DFT results

## GeO8SiSr4 in F222
HSE06 results
formation enthalpy: -2.87 eV/atom